Calculated properties

TiN [Fm-3m], Y migration by the vacancy mechanism, on Ti's site, paired with a vacancy of Ti | r²SCAN (remark: not checked against measurements; activation energies built on it missed their lab check) | activation energy for migration in three dimensions 3.61 eV | highest saddle-point energy for solute jumps, relative to the most stable solute–vacancy pair 3.61 eV
diffusion of the pair of substitutional Co and a vacancy on Al sites in bulk Al3Sc | r²SCAN (remark: this method missed its lab check) | migration barrier E_m 1.40 eV
tungsten carbide [P-6m2], vacancy-mediated rhenium diffusion, on the W sublattice, in a pair with one W vacancy | r²SCAN (remark: not checked against measurements; activation energies built on it missed their lab check) | migration energy along [001] 4.19 eV | E_m (3D), upper bound 4.70 eV | highest saddle-point energy for solute jumps, relative to the most stable solute–vacancy pair 3.64 eV
V2N [P-31m], Na migration by the interstitial mechanism | RPBE on r²SCAN geometries (remark: not checked against measurements) | in-plane migration barrier, (001) plane 0.72 eV | activation energy for migration in three dimensions 1.41 eV | transition-state solution energy of Na, highest saddle, vs. elemental bulk Na 8.09 eV
diffusion of the pair of substitutional Cl and a vacancy on Ru sites along the coincidence interface of RuAl(110) with Ti-terminated TiN(111), near-coincidence 13:21 cell, rotated through 11.3°, TiN layer under 1.7% and -1.2% in-plane strain | r²SCAN (remark: this method missed its lab check; an idealized interface; a path might leave an antisite behind) | migration barrier along [001] 4.14 eV | migration barrier along [1-10] 4.14 eV | lowest-direction migration energy relative to bulk 1.85 eV | migration barrier in the easiest direction minus the bulk's, plus the segregation energy -0.25 eV
Mo2C [Pbcn], Au migration by the vacancy mechanism, on Mo's site, paired with a vacancy of Mo, axes a < c < b | RPBE on r²SCAN geometries (remark: not checked against measurements; activation energies built on it missed their lab check) | migration energy along [001] 2.87 eV | E_m (3D), upper bound 2.96 eV | highest saddle-point energy for solute jumps, relative to the most stable solute–vacancy pair 2.41 eV
surface vacancy V_Si on Ca/Si-terminated CaSi2(10-11) (R-3m structure), without reconstruction, thermodynamically most stable termination | PBEsol (remark: the same calculation in r2SCAN missed its lab check on pure metals' adatoms; a lower path may exist; may depend on the cell's size; may not be converged with the cell's size; this ideal face wouldn't be stable in equilibrium) | migration energy barrier transverse to [010] 2.87 eV | diffusion activation energy Q = E_f + E_m across [010], stoichiometric crystal at 300 °C 3.26 eV
Nb2N [P-31m], Pt migration by the interstitial mechanism | RPBE on r²SCAN geometries (remark: not checked against measurements; a lower, disordered structure isn't counted) | in-plane migration barrier, (001) plane 0.88 eV | activation energy for migration in three dimensions 1.72 eV | transition-state solution energy of Pt, highest saddle, vs. elemental bulk Pt 6.32 eV
WC-type tantalum nitride, tantalum-vacancy-assisted migration of tantalum-site platinum, path: the lowest for long-range travel within one plane | RPBE (remark: not checked against measurements) | diffusion barrier 3.25 eV | migration volume (positive if pressure raises the barrier) 3.1 Å³ | biaxial strain sensitivity of the activation energy for migration, (001) plane, tension positive -164 meV/% | smallest signed change in migration barrier per unit tensile strain over all orientations, uniaxial stress along [100] -94 meV/% | max. dE_m/dε over orientations (uniaxial stress ∥ [100], tensile ε > 0) 15 meV/%
diffusion of the pair of substitutional Sn and a vacancy on Si sites in bulk MnP-type NiSi | RPBE (remark: not checked against measurements) | migration barrier E_m 1.35 eV
diffusion of the interstitial O in bulk tetragonal WSi2 | PBEsol (remark: the same calculation in r2SCAN missed its lab check) | migration barrier E_m 0.96 eV
titanium disilicide [Cmcm], vacancy-mediated niobium diffusion, on the Ti site, paired with a V_Ti, axes a < c < b | optB86b-vdW on r²SCAN geometries (remark: not checked against measurements; an upper bound; activation energies built on it missed their lab check) | migration energy along [100] 5.32 eV | upper bound on E_m for in-plane migration in (010) 5.56 eV | E_m (3D), upper bound 7.10 eV | highest saddle-point energy for solute jumps, relative to the most stable solute–vacancy pair 4.34 eV